Simulation summary

4-atom Re cluster on bare β-Si3N4(0001), before reaction with the surface
functional: PBEsol
remark: the same calculation in r2SCAN+rVV10 missed its lab check; the program warned about an electronic state; the surface is metastable, as it has a lower form; the flat form isn't level
heaped or upright form energy, taken relative to the flat-lying form: -1.24 eV

MgO (magnesium oxide) (Fm-3m, #225), B_O center, RTA at 300 K, 1×10^20 uncharged defects per cm³, each with 3 unpaired electrons
functional: PBEsol (partly with r²SCAN force constants) + T-matrix and Boltzmann transport
remark: the same calculation in r2SCAN missed its lab check; leaves out scattering by the defect's spin or reorientation
frequency below which phonons carry 50% of the heat: 5.9 THz
phonon mean free path at 50% cumulative thermal conductivity: 38 nm